Computed values

amorphous In-Ga-O with In:Ga = 3:1, In atom (bonded to 4 O; to 5 O without the defect; 2.17 Å from the defect) at an O vacancy holding one H (charge -1; as H on metal; the missing O was bonded to 4 In; nearest metals Ga at 1.6 Å, In at 2.2 Å, In at 2.3 Å, In at 2.6 Å and In at 3.7 Å) by r2SCAN (remark: not checked against measurements; a learned potential made the glass; it may ionize in a larger cell; metals trap two of the electrons, and in HSE06 such forms are almost never as stable as charge +1; without the cell's charged background, about 0.2 eV higher per unit of positive charge; with the core hole its sign may differ) -> initial-state In 1s core-level binding energy shift relative to the In average in the defect-free film -0.05 eV, In 1s binding energy shift in the initial-state approximation, relative to the same atom without the defect 0.22 eV
amorphous multicomponent oxide with In, Ga and Zn cations in a mole ratio of 2:2:1, In atom (bonded to 5 O; to 4 O without the defect; 2.86 Å from the defect) at interstitial H (charge -1; as a hydroxyl; nearest metals Ga at 2.3 Å, Ga at 2.8 Å, In at 2.9 Å, Zn at 2.9 Å and In at 3.3 Å) by r2SCAN (remark: not checked against measurements; a learned potential made the glass; metals trap two of the electrons, and in HSE06 such forms are almost never as stable as charge +1; includes a lasting rearrangement of the glass; without the cell's charged background, about 0.2 eV higher per unit of positive charge; with the core hole its sign may differ) -> initial-state In 1s core-level binding energy shift relative to the In average in the defect-free film -0.36 eV, In 1s binding energy shift in the initial-state approximation, relative to the same atom without the defect -0.25 eV